Ga<sub>2</sub>(TeO<sub>3</sub>)<sub>3</sub>·3H<sub>2</sub>O (R3c, no. 161)
functional: DFT (r2SCAN)
bulk modulus: 50 GPa